crystal & space group & theory & remark & energy of formation [eV per atom] \\
\hline
ZrSc2Pt3In3 & Amm2 & r2SCAN+D3(BJ) & - & -1.02 \\
In5N3As2 & I4/mmm & r2SCAN & - & 0.33 \\
trigonal HfW$_4$Si$_3$C$_8$ & P3m1 & SCAN & doubtful: it includes the strain energy of another functional's geometry & 0.31 \\
trigonal HfZr$_3$Ti$_3$In & P3m1 & SOGGA & - & -0.04 \\
cubic MgZrIrAl & F$\bar{4}$3m & rSCAN & - & -0.72 \\
monoclinic Ca$_4$Bi$_3$SbO$_{14}$ & C2/m & r2SCAN & - & -2.01 \\
Sn3O4 & Pbam & r2SCAN & - & -1.51 \\
BeHgMg2Te4 & P3m1 & HSE06 & - & -0.63 \\
NbCrSi3C5 & P3m1 & PBEsol & - & 0.05 \\
Sn2ZnBi2 & I4/mmm & HSE06 & - & 0.31 \\
tetragonal Sr$_4$Bi$_2$Se & I4/mmm & MACE-MPA-0 (machine-learned potential) & - & -1.11 \\
hexagonal Mn$_2$SbN & P$\bar{6}$m2 & r2SCAN & not the ground state & 0.09 \\